Calculated properties

r2SCAN meta-GGA gives Zn<sub>3</sub>Cd<sub>2</sub>S<sub>3</sub>Se<sub>2</sub> (space group R3m, rhombohedral) a calculated E<sub>g</sub> of 1.36 eV. DFT (PBEsol) predicts that ZrSi<sub>2</sub>O<sub>6</sub> (space group C222, orthorhombic) (pressurized to 3 GPa) has a calculated E<sub>g</sub> of 5.10 eV. DFT (PBEsol) gives TiZrHfGeO<sub>8</sub> (space group I-4, tetragonal) (uniaxially strained by +0.75% along [001]) a calculated E<sub>g</sub> of 3.19 eV. DFT (PBE) gives NbTaY<sub>2</sub>O<sub>8</sub> (space group P2, monoclinic) (uniaxially strained by +1.5% along [010]) a calculated E<sub>g</sub> of 3.59 eV. HSEsol gives AlLuBi<sub>2</sub>O<sub>6</sub> (space group P4/mmm, tetragonal) a calculated E<sub>g</sub> of 0.47 eV. DFT (PBEsol) gives CdCaAsI (space group Pmm2, orthorhombic) (using the CaMgAsI cell parameters) a calculated E<sub>g</sub> of 0.97 eV. DFT (PBE) gives Ru<sub>2</sub>CuTi (space group R3m, rhombohedral) a calculated E<sub>g</sub> of 0.00 eV. DFT (PBE) predicts that perovskite-type Mn4C (space group Pm-3m) (-3% biaxial strain in the (111) plane) (remark: doubtful) has a calculated E<sub>g</sub> of 0.00 eV. rev-vdW-DF2 gives Ge2BiSb3S8 (space group Cm) a calculated E<sub>g</sub> of 0.21 eV. HSE06@PBE predicts that a two-dimensional structure of ordered W<sub>0.5</sub>Mo<sub>0.5</sub>Te<sub>2</sub> (in-plane ε<sub>xx</sub> = ε<sub>yy</sub> = +2.4%) has a calculated E<sub>g</sub> of 1.33 eV. PBE+D3+U gives SnCdCu<sub>2</sub>O<sub>4</sub> (space group C2/m, monoclinic) (biaxially strained by +1.5% in the (001) plane) a calculated E<sub>g</sub> of 0.35 eV. DFT-LDA predicts that Zn<sub>3</sub>Hg<sub>2</sub>S<sub>4</sub>Se (space group R3m, rhombohedral) (using the Cd<sub>2</sub>Zn<sub>3</sub>S<sub>4</sub>Se cell parameters) has a calculated E<sub>g</sub> of 0.22 eV. HSE06 hybrid DFT gives Zr<sub>2</sub>HfSr<sub>3</sub>O<sub>9</sub> (space group P4/mmm, tetragonal) a calculated E<sub>g</sub> of 4.94 eV. r2SCAN0 predicts that gallium arsenide (GaAs) has a calculated E<sub>g</sub> of 1.90 eV. When it is measured, the band gap is 1.4 eV (300 K). HSE06@PBE predicts that InGaAl6N8 (space group Pm) (-2.4% uniaxial strain along [010]) has a calculated E<sub>g</sub> of 3.65 eV. DFT-LDA predicts that cubic barium titanate (space group Pm-3m, cubic) ((111) biaxial strain, ε<sub>∥</sub> = +2%, ε<sub>⊥</sub> = 0) has a calculated E<sub>g</sub> of 1.48 eV. As measured, unstrained BaTiO3 (Pm-3m) has a band gap of 3.41 eV (thermal gap from high-temperature equilibrium conductivity (above 600 C), conductivity minimum vs PO2).